Simulation summary

formula & symmetry & system & theory & remark & result \\
\hline
Rh & Fm-3m & suspended (111)-oriented film, 1.1 nm in thickness,, 5 layers of atoms, upper face decorated with ordered hydrogen adatoms (8 nm⁻²), J ∥ [10-1], T = 300 K & PBEsol on rescaled r2SCAN geometries & not checked against measurements; functionals differ widely on its moments & ballistic conductance per width 23.9 G₀/nm; ballistic conductance per cross-sectional area 1.70 ×10¹⁵ S/m²; ratio to the bulk's ballistic conductance per area 0.730; ratio to the bulk's conductivity (at the same constant relaxation time) 0.546; ratio to the clean film's ballistic conductance (along the same crystal direction) 0.889 \\
amorphous In-Ga-Zn-O (In:Ga:Zn = 4:2:3) & - & O atom (bonded to 1 In, 1 Ga and 2 Zn; 2.87 Å from the defect) at an O vacancy holding one H (charge -1; as H on metal; the missing O was bonded to 3 In; nearest metals In at 1.7 Å, In at 2.1 Å, In at 2.3 Å, Ga at 3.0 Å and Zn at 3.1 Å) & DFT (r2SCAN) & such values missed their lab check; a learned potential made the glass; it may ionize in a larger cell; metals trap two of the electrons, and in HSE06 such forms are almost never as stable as charge +1 & quadrupole coupling C_Q of ¹⁷O 1.96 MHz; field-gradient asymmetry η 0.33 \\
gaseous B(CH2Ph)Cl2 & - & name: (benzyl)dichloroborane & PBE0-D3(BJ)//ωB97X-D3(BJ) & not checked against measurements & adiabatic electron affinity 0.40 eV; anion vertical detachment energy 1.38 eV \\
rutile TiO2 with 1 Y for Ti and 1 P for Ti in 8 formula units & - & lowest arrangement found, stress-free, space group P1, the ideal rutile cell's axes a ≤ b & DFT-LDA & not checked against measurements & lattice constant a 4.571 Å; lattice constant b 4.702 Å; lattice constant c 2.988 Å; volume per formula unit 32.07 Å³; largest deviation of a cell angle from 90° 2.0 degrees \\
gas-phase DEA reaction SnF2(OH)2 + e⁻ → SnF(OH)2⁻ + F & - & - & PBE0-D3(BJ)//ωB97X-D3(BJ) & not checked against measurements & thermochemical threshold energy at 0 K 1.34 eV \\
EtI adsorbed on amorphous Si3N4 with 4.3 NH2 and 4.3 NH per nm² & - & 0.86 intact molecules per nm² & r2SCAN+rVV10 & one small patch, and a learned potential made the glass; the surface is metastable, as it has a lower form & deformation energy of the surface 0.03 eV; deformation energy of the adsorbate 0.00 eV; interaction energy of the deformed adsorbate and surface -0.59 eV; nonlocal dispersion term of the adsorption energy -0.31 eV \\
a-SiO2 with an OH site density of 4.1 sites/nm² & - & reaction [C4H9O3P]H* + HfI4 → [C4H9O3P]HfI3* + HI at a full inhibitor layer of butylphosphonic acid (bound by BuPO3H2 + OH* → PC4H10O3* + H2O; 3.4 per nm²), supercell area 1.45 nm², p_gas = 10 Pa & transition-state theory on ωB97M-V//r2SCAN+rVV10 & not checked against measurements; a chelated product may be lower; one patch of a glass that a learned potential made; the slab has a lower form; with estimated vibrations & log10 of the net rate per site in s⁻¹, ignoring competing reactions (150 °C) 4.0; log10 of the net rate per site in s⁻¹, ignoring competing reactions (250 °C) 3.9; log10 of the net rate per site in s⁻¹, ignoring competing reactions (350 °C) 3.9 \\
alpha-Al2O3 & - & Co interstitial (Co(i)), total magnetic moment 0 μB for q = +3 and 1 μB for q = +2, metastable configuration at q = +2 & DFT (r2SCAN) & such values missed their lab check & relaxation energy (charge +3, from the geometry of charge +2) 1.40 eV; Huang Rhys factor (charge +3, from the geometry of charge +2) 18; effective phonon energy (charge +3, along the +3/+2 configuration coordinate) 72 meV; relaxation energy (charge +2, from the geometry of charge +3) 1.49 eV; Huang Rhys factor (charge +2, from the geometry of charge +3) 19; effective phonon energy (charge +2, along the +3/+2 configuration coordinate) 71 meV \\
gas-phase dissociative electron attachment e⁻ + iPrOH → iPr + OH⁻ & - & parent molecule: isopropanol & PBE0-D3(BJ)//ωB97X-D3(BJ) & not checked against measurements & thermochemical threshold energy at 0 K 2.27 eV \\
NCCHO* dissociation to CHCN* + O* at the (111) surface of copper & - & - & optB88-vdW//rev-vdW-DF2 & the same calculation in rev-vdW-DF2 missed its lab check & activation barrier from the adsorbed reactant 1.18 eV; energy of the transition state relative to the gas-phase reactant 0.49 eV \\
bare Ru(0001) surface & - & reaction [C2H2N3]H* + Ru(EtCp)2 → [C2H2N3]Ru(EtCp)* + EtCpH (Ru(EtCp)2 = bis(ethylcyclopentadienyl)ruthenium) at a full inhibitor layer of 1,2,4-triazole (bound by triazole → C2H3N3*; 3.8 per nm²), less one molecule per cell,, 1.57 nm² supercell & r2SCAN+rVV10 & an unconfirmed saddle & Bader charge of the reacting N atom at the transition state -1.21 e; Bader charge of the reacting H atom at the transition state 0.31 e; Bader charge of the reacting Ru atom at the transition state 0.90 e; Bader charge of the reacting C atom at the transition state -0.17 e \\
oxygen vacancy (V_O) in amorphous indium gallium oxide with In:Ga = 1:2 & - & structure 5, 180 atoms per cell & HSE06 (relaxed in HSE06) + transition-state theory with r2SCAN prefactors & a learned potential made the glass; not checked against measurements & log10 of the defect's diffusivity in cm²/s (at 100 °C, Fermi level at the conduction band minimum, with trapping at charge 0) -16.9; log10 of the defect's diffusivity in cm²/s (at 200 °C, Fermi level at the conduction band minimum, with trapping at charge 0) -13.7; log10 of the defect's diffusivity in cm²/s (at 300 °C, Fermi level at the conduction band minimum, with trapping at charge 0) -11.7; log10 of the defect's diffusivity in cm²/s (at 400 °C, Fermi level at the conduction band minimum, with trapping at charge 0) -10.3 \\
amorphous Si2N2O with surface concentrations [NH2] = 1.7 nm⁻², [OH] = 3.4 nm⁻² and [NH] = 3.4 nm⁻² & - & etch step (*NH)2(*O)SiF + H2O(g) → (*NH)(*O)SiF(OH) + *NH2 (H2O breaking the Si-N back bond), Si center with initial d(Si–F) = 1.59 Å, d(Si–O) = 1.64 Å and d(Si–N) = 1.69, 1.71 Å, breaking the 1.71 Å bond, cell area 1.18 nm² & r2SCAN+rVV10 & not checked against measurements; its edge-sharing tetrahedra may be unusually reactive; one patch of a glass that a learned potential made; one site of one small amorphous model; the surface is metastable, as it has a lower form & reaction energy (from the separated reactants to the product) -1.07 eV \\
MgAl2O4 in the amorphous state & - & reaction Al-O + H2O → Al-OH + H-O of one molecule with one Al-O bond, one bond chosen as representative, 1.78 Å long, coordination 4 O at the attacked Al and 3 Al at the leaving O, angles to the bond at that O 112° and 117° & rev-vdW-DF2 on r2SCAN+rVV10 geometries & not checked against measurements; a learned potential made the glass; other bonds change too; the search is unsure in glasses with a metal & energy of the molecule beside the bond before it reacts (relative to the free gas and the empty glass) 0.26 eV \\
the reaction CH3O* → HCHO* + H* on Pt(111) & - & - & r2SCAN+rVV10//rev-vdW-DF2 & the same calculation in rev-vdW-DF2 missed its lab check & activation barrier from the adsorbed reactant 0.35 eV \\
polar Pca2₁ ZrO2 containing Sm on 12.5% of cation sites together with compensating O-site vacancies on 3.12% of O sites & - & cell and ions relaxed to zero stress, single Zr28Sm4O62 SQS cell & r2SCAN+rVV10 & a more distorted form of the stress-free polar phase is lower & volume per cation site 35.10 Å³; mean polar displacement of the anions from their fluorite sites 0.233 Å \\
Si (Fd-3m) with In on 0.463% of the Si sites (2.3×10²⁰ cm⁻³) & - & periodic array of neutral dopants, at the undoped r2SCAN lattice, no spin-orbit coupling & DFT (r2SCAN) & not checked against measurements & number of free holes per dopant 1 \\
amorphous In-Ga-Zn-O (In:Ga:Zn = 5:1:3) & - & In atom (with a share of the trapped electrons; neighbours O at 2.07, 2.22, 2.23, 2.36 and 2.42 Å; nearest metal In at 3.01 Å; 2.06 Å from the defect) at an O vacancy (charge 0; the missing O was bonded to 4 In; nearest metals In at 1.7 Å, In at 1.9 Å, In at 2.1 Å, In at 2.6 Å and Zn at 3.2 Å) & LAK ΔSCF on r2SCAN geometries & not checked against measurements; a learned potential made the glass; it may ionize in a larger cell & core-level In 3d binding-energy shift (relative to its element's mean in the defect-free film) -0.28 eV \\
ScCo2Si2 & I4/mmm & - & LAK & not checked against measurements & ballistic conductance per area (across the (001) plane) 0.625 ×10¹⁵ S/m²; ballistic conductance per area (across the (100) plane) 0.451 ×10¹⁵ S/m²; ballistic conductance per area (across the (110) plane) 0.434 ×10¹⁵ S/m²; ballistic conductance per area (across the (101) plane) 0.478 ×10¹⁵ S/m²; ballistic conductance per area (across the (111) plane) 0.458 ×10¹⁵ S/m²; ballistic conductance per area (mean over all planes) 0.512 ×10¹⁵ S/m² \\
gas-phase reaction BiH2(OtBu) → BiH + tBuOH & - & - & ωB97M-V//PBE0-D3(BJ) & not checked against measurements; the products need a change of spin & activation enthalpy at 298 K (one step) 150.0 kJ/mol; Gibbs energy of activation at 298 K and 1 bar (one step) 150 kJ/mol; Gibbs energy of activation at 500 K and 1 bar (one step) 151 kJ/mol; Gibbs energy of activation at 700 K and 1 bar (one step) 151 kJ/mol \\
reaction Mo(CH2CHCH2)Cp(CO)2* + O* → Mo(cyclo[CCHCHCHCH])(CH2CHCH2)(CO)2* + OH* on Mo(111) & - & - & RPBE//rev-vdW-DF2 & this method puts whole depositions too far uphill & reaction energy (each species adsorbed separately) -0.82 eV \\
gaseous HfF(NH3) & - & name: amminefluorohafnium & r2SCAN-D4//ωB97X-D3(BJ) & not checked against measurements & vertical ionization energy 5.85 eV; adiabatic ionization energy 5.80 eV; vertical electron affinity 0.18 eV \\
stack of MoS2, WS2 and WS2 (bottom to top) in AbA BcB CbC stacking & - & stacking listed bottom to top, anions in uppercase, layers strained to a common in-plane lattice constant & DFT-LDA & not checked against measurements & spacing between the facing atomic planes of layers 1 and 2 (from the bottom) 2.918 Å; spacing between the facing atomic planes of layers 2 and 3 (from the bottom) 2.946 Å \\
Rh(Me-amd) adsorbed on Si-terminated MnP-type RhSi(011) (axes b < a < c) & - & Me-amd: N,N'-dimethylacetamidinate & RPBE//rev-vdW-DF2 & the same calculation in rev-vdW-DF2 missed its lab check & formation energy (against Rh(s), CH4(g), NH3(g) and H2(g)) 4.80 eV \\
amorphous gallium zinc oxide with an atomic Ga:Zn ratio of 1:2 & - & O atom (bonded to 2 Ga and 1 Zn; to 2 Ga and 2 Zn without the defect; 3.98 Å from the defect) at interstitial H (charge +1; as a hydroxyl; nearest metals Zn at 2.3 Å, Zn at 2.4 Å, Ga at 2.5 Å, Zn at 2.5 Å and Zn at 2.6 Å) & LAK on r2SCAN geometries & such values missed their lab check; a learned potential made the glass & quadrupole coupling C_Q of ¹⁷O 5.09 MHz \\
InGaZnO4 in the amorphous state & - & In atom (neighbours O at 2.04, 2.13, 2.19, 2.20 and 2.24 Å; nearest metal Ga at 3.13 Å; 2.39 Å from the defect) at an O vacancy (charge +1; the missing O was bonded to 1 In, 1 Ga and 2 Zn; nearest metals Ga at 1.9 Å, Zn at 2.3 Å, In at 2.4 Å, Zn at 2.4 Å and In at 3.6 Å) & DFT (r2SCAN) & not checked against measurements; a learned potential made the glass; it may ionize in a larger cell; this method's Ga and In couplings were 30 to 70% too small in two measured radicals; the isotropic part lacks core polarization; this form is never the stable one in HSE06 & isotropic ¹¹⁵In hyperfine coupling 175 MHz; principal ¹¹⁵In hyperfine value (smallest in size) 169 MHz; principal ¹¹⁵In hyperfine value (middle in size) 170 MHz; principal ¹¹⁵In hyperfine value (largest in size) 187 MHz \\
grain boundary diffusion of Cu along the Σ7 (321)[-111] symmetric tilt boundary in fcc Au & - & - & DFT (r2SCAN) & this method missed its lab check; may depend on the cell's width & activation energy in the easiest direction minus the bulk's -0.17 eV; activation energy in the easiest direction minus the bulk's, plus the segregation energy -0.27 eV \\
amorphous WO3 slab with a surface OH density of 4.1 per nm², modeling the native oxide on tungsten & - & reaction O-H* + Ru(EtCp)2 → O-Ru(EtCp)* + EtCpH (Ru(EtCp)2 = bis(ethylcyclopentadienyl)ruthenium) at a full inhibitor layer of (dimethylamino)trimethylsilane (bound by SiMe3(NMe2) + H* → SiC3H9* + C2H7N; 2.7 per nm²), 1.46 nm² supercell & HSE06-D3(BJ)//r2SCAN+rVV10 & not checked against measurements; one patch of a glass that a learned potential made & reaction energy (from the separated reactants to the adsorbed products) 2.74 eV; reaction energy (from the separated reactants to the separated products) 3.28 eV \\
CoSi & P213 & free-standing 0.76 nm thick (111) film, 12 atomic layers, unlike faces with the top one Co-terminated and cut 0.71 Å above the next Si layer & DFT (r2SCAN) & magnetic here, unlike the bulk, perhaps spuriously; functionals differ widely on its moments & density of states at the Fermi level 0.254 states/(eV atom) \\
initially bare Ir(111), after adsorbing 1.3 F per nm² & - & 0.76 nm² cell & r2SCAN+rVV10 & this method missed its lab check on level shifts & work function 6.09 eV; change in work function from the unmodified surface 0.45 eV \\
gaseous Ti(OtBu)3 & - & name: tris(tert-butoxo)titanium & ωB97M-V without VV10//ωB97X-D3(BJ) & not checked against measurements & mean static electronic polarizability 30.1 Å³ \\
wurtzite AlN alloyed with In and La at 12.5% and 12.5% of the cation sites, respectively & - & cell and ions relaxed to zero stress, single Al36In6La6N48 SQS cell & r2SCAN+rVV10 & - & mean Born effective charge of Al (perpendicular to c) 2.61 e; mean Born effective charge of Al (along c) 2.73 e; mean Born effective charge of La (perpendicular to c) 3.83 e; mean Born effective charge of La (along c) 3.82 e; mean Born effective charge of In (perpendicular to c) 2.73 e; mean Born effective charge of In (along c) 3.08 e \\